Computed values

According to HSE06, Ti on Zr's site next to interstitial O in monoclinic ZrO2 (space group P21/c) (charge -1, spin 1/2, about C1 symmetry, nucleus: O with 3 Zr at 2.06 to 2.12 Å, 4.46 Å from the atom with the most spin) (remark: this charge is never the stable one) has a ¹⁷O A-tensor eigenvalue of smallest magnitude of -2.06 MHz, a ¹⁷O principal hyperfine coupling constant (middle by magnitude) of -2.22 MHz, a ¹⁷O HFC principal value Aii (greatest in magnitude) of -11.5 MHz and a core contribution to the ¹⁷O Fermi contact term of 2.49 MHz.
According to HSE06, the vacancy-Ti pair (VMg–TiMg) in rock-salt magnesium oxide (charge -1, spin 1/2, about Cs symmetry, nucleus: O with 1 Ti at 1.95 Å and 4 Mg at 2.01 to 2.15 Å, 1.95 Å from the atom with the most spin) has a ¹⁷O A-tensor eigenvalue of smallest magnitude of 1.46 MHz, a ¹⁷O principal hyperfine coupling constant (middle by magnitude) of 3.47 MHz, a ¹⁷O HFC principal value Aii (greatest in magnitude) of 5.03 MHz and a core contribution to the ¹⁷O Fermi contact term of -1.45 MHz.